{"compound": "zinc aluminum selenide (ZnAl2Se4)", "space_group": "I-42m, No. 121", "method": "DFT-HSE06", "lowest optical phonon frequency at Γ (imaginary shown as negative) [cm-1]": 91.02}